[PBE] HfZrS2Se2, sheet, +2% biaxial strain in its plane: mean distance to the nearest neighbour = 2.627 Å, height between the outermost atoms = 3.182 Å, shortest distance from Hf to its first shell of neighbours = 2.585 Å, longest distance from Hf to its first shell of neighbours = 2.707 Å
[PET-MAD-S 1.6 (machine-learned potential)] orthorhombic MgGeN2 [Pna21, No. 33], +2% biaxial strain in the (100) plane: volume = 12 Å³/atom
[LDA] ZrSnCl8 [P2, No. 3]: volume = 24 Å³/atom
[PBEsol] Cd3S2Se [P3m1, No. 156], -1% uniaxial strain along [0001]: mean transverse strain = 0.314 %
[PBE] SrHfC4 [C2/m, No. 12]: bulk modulus = 103 GPa
[Tersoff (force field)] SiO2 [P6222], +2% biaxial strain in the (0001) plane, other dimensions held: energy relative to the unstrained cell = 8.134 meV/atom, mean in-plane stress, positive in tension = 4.428 GPa
[PET-OMat-S (machine-learned potential)] Hf5Co4Ni [P4/mmm, No. 123], +2% biaxial strain in the (001) plane: volume = 16 Å³/atom
[MACE-MPA-0 (machine-learned potential)] La2NiS4 [I4/mmm], -1% uniaxial strain along [001]: energy relative to the unstrained cell = 0.916 meV/atom, uniaxial stress, positive in tension = -1.288 GPa
[r2SCAN] FeCoSi4 [R-3m, No. 166]: volume = 13 Å³/atom
[SevenNet-l3i5 (machine-learned potential)] InAl2Sb3 [P3m1], +0.5% uniaxial strain along [0001] (remark: without LO-TO splitting): highest zone-center phonon = 267 cm-1
[HSE06@PBE] TlF, sheet: electron affinity = 2.1 eV
[PBE+D3(BJ)] AlBN2 [P-6m2, No. 187], at 1.5 GPa: lattice constant a = 2.863 Å, lattice constant c = 6.512 Å, density = 2.365 g/cm³, mean distance to the nearest neighbour = 1.653 Å, shortest distance from Al to its first shell of neighbours = 1.653 Å, longest distance from Al to its first shell of neighbours = 1.653 Å
[vdW-DF] CdInAlO4 [Imma], +1.12% shear strain between [001] and [100]: calculated smallest direct gap = 1.576 eV
[PBE] zinc-blende GaSb [F-43m]: lattice constant a = 6.214 Å, density = 5.300 g/cm³, mean distance to the nearest neighbour = 2.691 Å, shortest distance from Ga to its first shell of neighbours = 2.691 Å, longest distance from Ga to its first shell of neighbours = 2.691 Å [observed: a = 6.09 Å (single crystal, 300 K), density = 5.6137 g/cm³ (single crystal, 298 K)]
[PBEsol] Fe6GaSn [P4/mmm], at 15 GPa: lattice constant a = 3.620 Å, lattice constant c = 7.068 Å, density = 9.386 g/cm³, mean distance to the nearest neighbour = 2.493 Å, shortest distance from Sn to its first shell of neighbours = 2.560 Å, longest distance from Sn to its first shell of neighbours = 2.590 Å
[PBEsol] Al3AsSb2 [Cm, No. 8]: volume = 27 Å³/atom
[rigid-ion Morse (force field)] SnGeSi2O8 [Pmmm, No. 47], +2.4% uniaxial strain along [010], other dimensions held: energy relative to the unstrained cell = 8.010 meV/atom, uniaxial stress, positive in tension = 10.77 GPa
[HSE06@PBE] ordered Ge0.5Si2.5N4 [Pm, No. 6], +2% biaxial strain in the (001) plane: calculated band gap = 5.2 eV
[HSE06@PBE] GeSiN2O [P21, No. 4], -2% uniaxial strain along [010]: calculated band gap = 5.3 eV
[revPBE+D3(BJ)] ZnO [P42/mnm, No. 136], +3% biaxial strain in the (001) plane (remark: doubtful): static dielectric constant = 10 [observed: unstrained ZnO (P63mc): static permittivity = 8.84 (300 K, for longitudinal acoustic mode)]
[PET-MAD-S 1.6 (machine-learned potential)] Cd3B2Pb3C2 [P-6m2, No. 187]: formation energy = 1.1 eV/atom
[PBE] ordered Mg0.125Cd0.875O [Pm, No. 6]: calculated band gap = 0.0 eV
[PBE] ordered Ge0.25Si0.75O2 [P3, No. 143]: calculated band gap = 4.7 eV
[PET-OMat-S (machine-learned potential)] In4Ga3As7 [R3m]: elastic constant C44 = 24.85 GPa, Poisson's ratio (Hill average) = 0.269, Vickers hardness (empirical estimate) = 4.234 GPa, longitudinal speed of sound in a polycrystal = 4.130 km/s, transverse speed of sound in a polycrystal = 2.321 km/s, elastic Debye temperature = 255.7 K